DFT results

Within PBE, HfO2 in Pca21 (+2% uniaxial strain along [100]) is found to have a directionally averaged hole effective mass (harmonic mean) of 2.071 m_0, a strain energy Es of 3.565 meV per atom and a uniaxial stress (tension positive) of 5.088 GPa.

Sc3InN4 in P21/m was studied in mBJ, where its directionally averaged hole effective mass (harmonic mean) equals 0.603 m_0.

Within PBE, monoclinic Be₂CdO₄Zn in Pm, No. 6 (under uniaxial strain of -1% in the [100] direction) (remark: doubtful) is found to have a directionally averaged hole effective mass (harmonic mean) of 1.010 m_0.

KLaZr2O6 in I-42m (+0.8% biaxial strain in the (001) plane) was studied in PBE, where its directionally averaged hole effective mass (harmonic mean) equals 1.373 m_0, its strain energy Es equals 1.308 meV per atom and its mean in-plane stress σ∥ (positive = tensile) equals 2.075 GPa.

Within RPBE, rhombohedral Ga₂N₅Sc₂Y in R3m, No. 160 is found to have a directionally averaged hole effective mass (harmonic mean) of 0.669 m_0.

Within WC, orthorhombic AlAsGaP in Pmm2, No. 25 (under uniaxial strain of -1.6% in the [010] direction) is found to have a directionally averaged hole effective mass (harmonic mean) of 0.210 m_0.

Within r2SCAN, HfWO5 in C2 (+1.2% biaxial strain in the (100) plane) (remark: doubtful) is found to have a directionally averaged hole effective mass (harmonic mean) of 3.174 m_0.

Within GLLB-SC, orthorhombic O₅Ta₂ in Cmmm, No. 65 (under uniaxial strain of +1.6% in the [100] direction) is found to have a directionally averaged hole effective mass (harmonic mean) of 2.649 m_0.

Within GLLB-SC, tetragonal CdF₄Pb in P4/mmm, No. 123 (under uniaxial strain of -1.5% in the [110] direction) (remark: doubtful) is found to have a directionally averaged hole effective mass (harmonic mean) of 1.778 m_0.

trigonal CdMg₃O₄ in P3m1, No. 156 was studied in AM05, where its directionally averaged hole effective mass (harmonic mean) equals 1.096 m_0.

Within RPBE, monoclinic AgH₄Na₃O₄ in Cm, No. 8 (remark: doubtful) is found to have a directionally averaged hole effective mass (harmonic mean) of 2.789 m_0.

Within PBE+D3(BJ), monoclinic HfI₈Ti in P2, No. 3 (under uniaxial strain of +0.5% in the [100] direction) is found to have a directionally averaged hole effective mass (harmonic mean) of 0.577 m_0, a strain energy Es of 0.082 meV per atom and a uniaxial stress (tension positive) of 0.162 GPa.